First-principles data

According to HSE06, the (010) surface plane of iridium bismuth phosphide IrBiP [P2<sub>1</sub>/c] (9.4 Å film) (remark: doubtful: it includes the strain energy of another functional's geometry) has a surface energy of 1.18 J/m2.
At the r2SCAN level, the (11-20) surface of In4PAsSb2 [P3m1] (8.8 Å film) shows a surface energy of 0.39 J/m2.
According to SevenNet-l3i5 (machine-learned potential), the (110) surface of Nb4CrN5 [I4/m] (9.7 Å film) has a surface energy of 1.53 J/m2.
At the EAM (force field) level, hcp ruthenium metal (10-11) (4.1 Å film) shows a surface energy of 2.99 J/m2.
According to r2SCAN, the (110) surface plane of Sc-Pd-Zn compound Sc<sub>3</sub>Pd<sub>2</sub>Zn [P4/mmm] (9.3 Å film) has a surface energy of 1.35 J/m2.
According to r2SCAN, the (010) surface of Sc2Ga3AlN6 [Cmmm] (12.8 Å film) has a surface energy of 0.91 J/m2.
At the r2SCAN+rVV10 level, the (001) surface plane of lithium ruthenium oxide LiRuO<sub>3</sub> [P2<sub>1</sub>/m] (21.3 Å film) shows a surface energy of 1.08 J/m2.
At the SevenNet-0 (machine-learned potential) level, the (110) surface of Tl2Cu2SnSe4 [Fmm2] (4.0 Å film) (remark: doubtful) shows a surface energy of 0.13 J/m2.
At the r2SCAN level, the (100) surface of CoPd5 [Cmmm] (5.7 Å film) shows a surface energy of 1.78 J/m2.
At the r2SCAN+rVV10 level, the (110) surface plane of Ni-Cu compound NiCu<sub>4</sub> [I4/m] (4.0 Å film) shows a surface energy of 2.26 J/m2.
According to r2SCAN+D4, La<sub>5</sub>As<sub>4</sub>S (110) [I4/mmm] (12.1 Å film) has a surface energy of 0.72 J/m2.
At the HSE06 level, the (100) surface plane of Mg-La-Y compound Mg<sub>5</sub>LaY<sub>2</sub> [I4/mmm] (5.3 Å film) (remark: doubtful: it includes the strain energy of another functional's geometry) shows a surface energy of 0.91 J/m2.
At the MACE-MPA-0 (machine-learned potential) level, ZrPS (100) [P4/nmm] (7.1 Å film) shows a surface energy of 0.90 J/m2.
At the r2SCAN+rVV10 level, the (110) surface plane of beryllium cadmium oxide BeCdO<sub>2</sub> [I-42d] (6.5 Å film) (remark: doubtful: it includes the strain energy of another functional's geometry) shows a surface energy of 1.28 J/m2.
According to r2SCAN, the (101) surface plane of W-Co compound W<sub>2</sub>Co [I4/mcm] (3.7 Å film) has a surface energy of 3.47 J/m2.
According to HISS, the (110) surface of Sc4CoCu3 [P4/mmm] (6.7 Å film) (remark: doubtful: it includes the strain energy of another functional's geometry) has a surface energy of 1.55 J/m2.
At the optB88-vdW level, the (11-20) surface of Al4PAsSb2 [P3m1] (6.2 Å film) (remark: doubtful: it includes the strain energy of another functional's geometry) shows a surface energy of 0.69 J/m2.
According to r2SCAN, ordered Hf<sub>0.5</sub>Ti<sub>1.5</sub>Mn (101) [P4/mmm] (8.6 Å film) (remark: doubtful) has a surface energy of 1.62 J/m2.
According to MACE-MPA-0 (machine-learned potential), the (001) surface plane of Sr-Ni-In compound SrNi<sub>2</sub>In<sub>2</sub> [C2/m] (9.6 Å film) has a surface energy of 0.78 J/m2.
At the r2SCAN+D3(BJ) level, the (11-20) surface plane of potassium lithium rhodium fluoride KLiRhF<sub>6</sub> [P312] (10.5 Å film) (remark: doubtful: it includes the strain energy of another functional's geometry) shows a surface energy of 0.92 J/m2.
According to r2SCAN, the (10-10) surface plane of Ba-Cu-In compound BaCu<sub>2</sub>In [P6<sub>3</sub>/mmc] (3.9 Å film) has a surface energy of 0.94 J/m2.
According to r2SCAN, the (100) surface of La4In2O [I4/mmm] (9.8 Å film) has a surface energy of 0.87 J/m2.
According to PBEsol, alpha-VSr<sub>2</sub>O<sub>4</sub> (001) (18.9 Å film) (remark: doubtful) has a surface energy of 0.69 J/m2.
According to PET-OMAD-S (machine-learned potential), the (010) surface of InAl4As3Sb2 [Imm2] (4.2 Å film) has a surface energy of 0.56 J/m2.